* Zr2CN [R-3m]: GGA-PBEsol mean atomic volume 12.3 Å^3/atom
* Ni5Si2 [Cccm], O_i center: r2SCAN meta-GGA binding energy of a single interstitial O atom 0.85 eV, effective volume of one added oxygen atom 5.9 Å³, ΔM_tot of the cell on adding one O atom 0.00 μ_B